Calculated properties

compound, symmetry, functional, remark, top zone-centre optical mode [cm⁻¹]
Sc2RuNi, Fm-3m, PBEsol, without LO-TO splitting, 272